{"compound": "indium aluminum antimonide In5AlSb6", "space_group": "Pm", "method": "PET-MAD-S 1.6 (machine-learned potential)", "elastic Debye temperature [K]": 202.6}
{"compound": "Ga4 In2 S5 Se1", "space_group": "Cm", "system": "+5.4% shear, axes [010] and [100]", "method": "SevenNet-l3i5+D3(BJ) (machine-learned potential)", "energy relative to the unstrained cell [meV/atom]": 2.187, "shear stress [GPa]": 0.544}
{"compound": "magnesium copper tungsten nitride MgCu2WN4", "space_group": "I-42m", "system": "uniaxial strain ε = +1.5% along [100]", "method": "PET-MAD-S 1.6 (machine-learned potential)", "energy relative to the unstrained cell [meV/atom]": 0.887, "uniaxial stress, positive in tension [GPa]": 1.527}
{"compound": "intermetallic Pt2FePd", "space_group": "Imm2", "method": "GGA-PBEsol", "net magnetic moment [μB per atom]": 0.97}
{"compound": "TiCr2Pt9", "space_group": "P4/mmm", "method": "HSE06 hybrid DFT", "net magnetic moment [μB per atom]": 0.61}
{"compound": "S1 Sb1 U1", "space_group": "I4/mmm", "method": "N12", "net magnetic moment [μB per atom]": 0.89}
{"compound": "cobalt germanide CoGe2", "space_group": "P4_2/mnm", "system": "biaxially strained by +1% in the (001) plane", "method": "DFT-LDA", "density of states within about 0.2 eV of the Fermi level [states/eV per atom]": 0.520}
{"compound": "S1 Sc2 Se1 Te1", "space_group": "Pm", "method": "DFT-LDA", "calculated band gap [eV]": 0.21}